Simulation summary

| compound | symmetry | case | theory | remark | result | measured |
|---|---|---|---|---|---|---|
| Au₂Lu | P6/mmm | - | PBEsol | - | density of states within about 0.4 eV of the Fermi level 0.555 states/eV per atom | - |
| Au9AlSn2 | P4/mmm | - | PBEsol | - | density of states within about 0.4 eV of the Fermi level 0.343 states/eV per atom | - |
| AuCuSnTe3 | P21/m | on the lattice of AgCuSnTe3 | HSE06 | - | density of states within about 0.4 eV of the Fermi level 0.363 states/eV per atom | - |
| V₂SnS₆ | C2/m | ferromagnetic | r2SCAN+D3(BJ) | doubtful: the average over energy may be far from the value at the Fermi level itself, and can even change the other way | density of states within about 0.4 eV of the Fermi level 0.372 states/eV per atom | - |
| Y₃P₂Bi | P-3m1 | - | r2SCAN | - | density of states within about 0.4 eV of the Fermi level 0.206 states/eV per atom | - |
| Ta₂VTiHfC₅ | Pm | (001)-plane biaxial strain: +1.6% | r2SCAN | - | density of states within about 0.4 eV of the Fermi level 0.315 states/eV per atom; energy relative to the unstrained cell 10.04 meV/atom; mean in-plane stress, positive in tension 9.046 GPa | - |
| Al₆NiTi | C2 | ε_[100] = -1.6%, uniaxial | HSE06 | - | density of states within about 0.4 eV of the Fermi level 0.287 states/eV per atom; energy relative to the unstrained cell 1.890 meV/atom; uniaxial stress, positive in tension -2.645 GPa | - |
| SnCu₂Mn | I4/mmm | - | OFR2 | not the ground state | density of states within about 0.4 eV of the Fermi level 0.425 states/eV per atom; largest spin moment on one atom 3.561 μB | SnCu2Mn (Heusler, Fm-3m): ordered moment = 4.1 μB (for Mn) |
| Al₂TaHf₃C₂ | P3m1 | - | HSE06 | - | density of states within about 0.4 eV of the Fermi level 0.234 states/eV per atom | - |
| CoOsZr₂ | R-3m | (110)-plane biaxial strain: +1.5% | r2SCAN | not the ground state | density of states within about 0.4 eV of the Fermi level 0.517 states/eV per atom; largest spin moment on one atom 1.627 μB; energy relative to the unstrained cell 6.526 meV/atom; mean in-plane stress, positive in tension 3.950 GPa | - |
| FePt3Pd12 | P4/mmm | - | r2SCAN | - | density of states within about 0.4 eV of the Fermi level 1.148 states/eV per atom; spin polarisation near the Fermi level -25.70 %; largest spin moment on one atom 3.504 μB | - |
| Ag3BiO4 | Amm2 | - | r2SCAN | - | density of states within about 0.4 eV of the Fermi level 0.503 states/eV per atom | - |
| Rh₂Y₅O₁₂ | C2/m | under an applied pressure of 4 GPa | r2SCAN | - | density of states within about 0.4 eV of the Fermi level 0.213 states/eV per atom; spin polarisation near the Fermi level -85.70 %; largest spin moment on one atom 0.765 μB | - |
| Mn3Se4 | P63/m | - | r2SCAN | - | density of states within about 0.4 eV of the Fermi level 0.629 states/eV per atom; spin polarisation near the Fermi level -4.50 %; largest spin moment on one atom 3.548 μB | - |
| Mo₆C₅ | C2/m | - | HISS+SOC | - | density of states within about 0.4 eV of the Fermi level 0.434 states/eV per atom | - |
| WNbSeTe3 | P3m1 | - | rev-vdW-DF2 | - | density of states within about 0.4 eV of the Fermi level 0.513 states/eV per atom | - |